According to r2SCAN meta-GGA, GaCa$_2$Si$_3$ (space group Imm2) has a closest Si–Si contact distance of 2.30 angstrom, a nearest-neighbour bond length d(Ga–Si) of 2.37 angstrom and a nearest-neighbour bond length d(Ca–Si) of 3.07 angstrom.
At the r2SCAN meta-GGA level, AlCo$_2$Y$_5$ (space group I4/mcm) shows a closest Co–Co contact distance of 2.25 angstrom, a nearest-neighbour bond length d(Y–Co) of 2.84 angstrom and a nearest-neighbour bond length d(Y–Al) of 3.22 angstrom.